Calculated properties

formula & system & theory & remark & result \\
\hline
bare (110) face of tungsten & reaction Hf(MeCp)2Me2 → C14H19Hf* + H* (by C-H scission; Hf(MeCp)2Me2 = dimethylbis(methylcyclopentadienyl)hafnium) at a full inhibitor layer of acetylacetone (enol) (bound by Hacac → C5H7O2* + ½ H2; 2.7 per nm²), less one molecule per cell,, 1.48 nm² supercell & optB88-vdW//r²SCAN+rVV10 & not checked against measurements & transition-state energy referenced to the reactants at infinite separation -0.41 eV; activation barrier from the adsorbed state 0.80 eV; increase in TS energy caused by the inhibitor, relative to the uninhibited surface, each at its best site 1.25 eV; ΔE, separated reactants → adsorbed products -1.51 eV \\
bare (111) face of copper & reaction HfCl4 → HfCl3* + Cl* at a full inhibitor layer of butylsilane (bound by SiH3(nBu) → SiC4H11* + ½ H2; 6.1 per nm²), 1.48 nm² supercell & rev-vdW-DF2//r²SCAN+rVV10 & not checked against measurements; a surface atom is drawn up, over an unknown barrier; from a constrained structure, not a true saddle & transition-state energy referenced to the reactants at infinite separation 4.58 eV; activation barrier from the adsorbed state 4.88 eV; increase in TS energy caused by the inhibitor, relative to the uninhibited surface, each at its best site 5.21 eV \\
hydroxylated monoclinic HfO2(-111), with 2.3 terminal OH and 2.3 bridging OH per nm² & reaction Ru(tmm)(CO)3 → RuC7H6O3* (in which the surface's O-H bond parts; Ru(tmm)(CO)3 = tricarbonyl(trimethylenemethane)ruthenium) at a full inhibitor layer of (dimethylamino)trimethylsilane (bound by SiMe3(NMe2) + H* → SiC3H9* + C2H7N; 3.1 per nm²), 1.31 nm² cell & r²SCAN+rVV10 & not checked against measurements; a higher saddle may lie on the way & transition-state energy referenced to the reactants at infinite separation 3.03 eV; activation barrier from the adsorbed state 3.46 eV; increase in TS energy caused by the inhibitor, relative to the uninhibited surface, each at its best site 3.32 eV \\
bare (0001) face of ruthenium & reaction HfCl4 → HfCl3* + Cl* at a full inhibitor layer of 1,3-diisopropylimidazol-2-ylidene (bound by IiPr → C9H15N2* + ½ H2; 1.9 per nm²), 1.57 nm² supercell & rev-vdW-DF2//r²SCAN+rVV10 & not checked against measurements; an unconfirmed saddle; the inhibitors move aside, over an unknown barrier & transition-state energy referenced to the reactants at infinite separation 1.06 eV; activation barrier from the adsorbed state 1.48 eV; increase in TS energy caused by the inhibitor, relative to the uninhibited surface, each at its best site 3.38 eV \\